First-principles data

Crystal, Theory, Remark, Result
a-Zr19.5La16.6O63.9, r²SCAN+rVV10, a learned potential made the glass, "cv (harmonic, 500 K) 0.448 J/(g K); cv (harmonic, 600 K) 0.460 J/(g K)"
amorphous Si76Al8B8Mg8 oxide, r²SCAN+rVV10, a learned potential made the glass, volumetric mass density 2.264 g/cm³; Young's modulus E 70.516 GPa; cation coordination number (mean) 3.976; mean bond length ⟨d⟩ 1.654 Å; E_form -2.935 eV atom⁻¹
amorphous Si62B26Li12 oxide, r²SCAN+rVV10, a learned potential made the glass, average B Born effective charge Z* 2.27 e; average Li Born effective charge Z* 1.06 e; average O Born effective charge Z* -1.61 e; average Si Born effective charge Z* 3.23 e
a-Zn18.5Ga9.3In6.9W5.6O59.7, r²SCAN+rVV10, a learned potential made the glass, ε∞ 3.96; static dielectric constant ε0 13.9